DFT results

When a sheet of Bi2SbGaTe6 (Pm) (2 layers) is calculated with MS-B86bl, the electron affinity is 4.8 eV.
We ran N12-SX on neutral antisite Sb on the P sublattice in BaSb₂P (C2/m) (periodic cell with 32 atoms) and found that its calculated widest gap in the density of states around EF is 0.249 eV and its calculated energy separation between the highest filled and lowest empty states is 0.249 eV.